CCHCHCCHC* → CHCCHCHC* + C* on O/Rh(111) (O precoverage = 6.0 nm⁻²), 1.01 nm² surface supercell by RPBE//rev-vdW-DF2 (remark: the layer rearranges into a higher form than its reference, and a lower one may exist) → activation barrier relative to the adsorbed reactant 1.54 eV, Ea,rev (from separately adsorbed products) 0.94 eV, ΔETS relative to the clean surface (gas-phase reference for both) 1.42 eV
bixbyite In2O3 (Ia-3), Ti on In's site next to interstitial O, charge 0, spin 1/2, on the In site with 6 O at a mean 2.19 Å, about C1 symmetry, nucleus: Ti with 7 O at 1.85 to 2.23 Å, part of the defect, 1.85 Å from the atom with the most spin by PBEsol on HSE06 geometries (remark: transition-metal guests' couplings missed their lab check; this charge is never the stable one; the orbital term is left out, and may be large) → anisotropic HFCC b(⁴⁷Ti) in A∥ = A_iso + 2b 0.12 MHz
CH3CH adsorbed on W(110) by rev-vdW-DF2 (remark: this method missed its lab check) → formation energy relative to CH4(g) and H2(g) 0.64 eV
gas-phase reaction SiH3(OMe) → SiH3 + OMe by ωB97M-V//PBE0-D3(BJ) (remark: not checked against measurements) → bond dissociation energy at 298 K (as an enthalpy) 456.8 kJ/mol, ΔG (298 K, 1 bar) 411 kJ/mol, ΔG (500 K, 1 bar) 379 kJ/mol, ΔG (700 K, 1 bar) 347 kJ/mol
amorphous In-Ga-Zn-O (In:Ga:Zn = 2:1:2), O atom (bonded to 1 In, 1 Ga and 1 Zn; 3.66 Å from the defect) at an O vacancy (charge +2; the missing O was bonded to 2 In and 2 Zn; nearest metals In at 2.4 Å, Zn at 2.7 Å, In at 2.8 Å, Zn at 3.2 Å and In at 3.6 Å) by r2SCAN (remark: not checked against measurements; a learned potential made the glass; includes a lasting rearrangement of the glass; without the cell's charged background, about 0.2 eV higher per unit of positive charge; with the core hole its sign may differ) → initial-state O 1s core-level binding energy shift relative to the O average in the defect-free film -0.21 eV, initial-state chemical shift of the O 1s XPS binding energy from the same atom's defect-free value -0.02 eV
Si27C18O45H54 supercell representing low-k OSG (SiCOH) with 2 terminal methyls per 3 Si, one triplet O2 molecule, at the bottleneck of one simulation cell, centered 1.9 Å from the nearest atom of the unperturbed glass, shortest guest–host contact O···H 2.31 Å by PBE0-D3(BJ) on r2SCAN+rVV10 geometries (remark: not checked against measurements; the glass is a bond-switching model; the search can miss sites where the gas takes an electron or reacts; the gas only turns or shifts at the saddle; the top is approximate, as no saddle converged) → overall permeation barrier along the optimal minimum-energy path (MEP) through the glass, referenced to the isolated gas species 0.17 eV, migration barrier from the lowest-energy site to the highest saddle point on the most favorable path through the glass 0.34 eV
SiO2 on Si(110), Si dangling bond (backed by three Si, a centre of the Pb family) near the interface, 0.7 Å into the Si from interface 2, total charge 0, reaction: Si• + HF → Si-F + H by r2SCAN + harmonic transition-state theory (remark: one path at one site in one model; the released atom ends up bonded, not free; an end point may not be fully relaxed; more than one step, with one saddle converged; only H's modes are counted; no tunnelling; not checked against measurements) → reverse-rate isotope ratio, H over D, at T = 125 °C 2.5, reverse-rate isotope ratio, H over D, at T = 400 °C 1.8
Zr2Al2O7 in the amorphous state, reaction Al-O + H2O → Al-OH + H-O of one molecule with one Al-O bond, at one 1.81 Å bond picked as typical, with the attacked Al bonded to 5 O, and the leaving O to 1 Al and 2 Zr at angles of 112° and 133° to the bond, in the product by r2SCAN+rVV10 (remark: a learned potential made the glass; other bonds change too; the attacked bond doesn't fully break) → Al–O distance for the scissile bond (attacked to departing atom) 1.86 Å, internuclear distance r between the attacked aluminum and the oxygen of the attacking molecule 1.96 Å, distance between the attacking molecule's oxygen and the transferring hydrogen 2.18 Å, distance d(O–H) between the leaving and transferred atoms 0.99 Å
amorphous HfO2 with 6.7 OH per nm², MoO2Cl2 adsorbed on a full inhibitor layer of (dimethylamino)trimethylsilane (bound by SiMe3(NMe2) + H* → SiC3H9* + C2H7N; 2.5 per nm²), 1.19 nm² cell, gas at 10 Pa by transition-state theory on r2SCAN+rVV10 (remark: not checked against measurements; one patch of a glass that a learned potential made; with estimated vibrations) → log10 of the equilibrium site occupancy (fraction of sites) by the intact molecule at 400 °C, neglecting reactions -5.1
θ-Al2O3 (C2/m), oxygen–aluminum divacancy (Va_O–Va_Al), charge -2, spin 1/2, on the Al site with 4 O at a mean 1.77 Å and the O site with 3 Al at a mean 1.83 Å, about Cs symmetry, nucleus: O with 3 Al at 1.77 to 1.89 Å, 1.86 Å from the atom with the most spin, mean of 2 alike by HSE06 → ¹⁷O principal hyperfine coupling constant (smallest in magnitude) -16.0 MHz, principal component of A(¹⁷O) with the second-largest magnitude -16.0 MHz, oxygen-17 hyperfine interaction tensor eigenvalue farthest from zero -22.5 MHz, core contribution to the ¹⁷O Fermi contact term 1.27 MHz
gaseous (CH3)3SiCHSi(CH3)3 by ωB97M-V//ωB97X-D3(BJ) (remark: not checked against measurements) → adiabatic electron affinity 1.53 eV
SiBr2I_ads → SiBr2_ads + I_ads on silicon-terminated Mo3Si(110) by harmonic transition-state theory on rev-vdW-DF2 (remark: this method missed its lab check on barriers) → log10 k_fwd (s⁻¹) at 200 °C 11.3, log10 k_fwd (s⁻¹) at 300 °C 11.6, log10 k_fwd (s⁻¹) at 400 °C 11.7, lg(k_rev/s⁻¹) at 300 °C, site-normalised, unit coverages 11.7
gas-phase dissociative electron attachment e⁻ + Si(tBu)F2 → Si(tBu)F⁻ + F by r2SCAN-D4//ωB97X-D3(BJ) (remark: not checked against measurements) → Eth (thermochemical, 0 K) 4.72 eV
alpha-quartz SiO2, C-B pair (C_Si–B_Si), minimum-energy configuration at every charge state by HSE06 (remark: not checked against measurements) → relaxation volume in charge state 0 -9.8 Å^3
protolytic elimination of HF from HfF4 + HCOOH to form Hf(HCOO)F3 in the gas phase by transition-state theory with Eckart tunneling on PBE0-D3(BJ)//ωB97X-D3(BJ) (remark: the same calculation in ωB97M-V missed its lab check on rates; overstated, as the saddle lies below the reactants) → log10 k at 100 °C (high-pressure limit, k in cm³ molecule⁻¹ s⁻¹) -12.9, log10 k at 200 °C (high-pressure limit, k in cm³ molecule⁻¹ s⁻¹) -13.1, log10 k at 300 °C (high-pressure limit, k in cm³ molecule⁻¹ s⁻¹) -13.2, log10 k at 400 °C (high-pressure limit, k in cm³ molecule⁻¹ s⁻¹) -13.3
polar orthorhombic (Pca21) ZrO2 with Gd on 12.5% of the cation sites and Nb on 12.5% of the cation sites, stress-free, one quasi-random Zr24Gd4Nb4O64 cell, uniform polarization reversal through the tetragonal structure by r2SCAN+rVV10 → mean anion–cation relative displacement 0.561 Å, average dynamical charge per anion along the switching path -1.99 e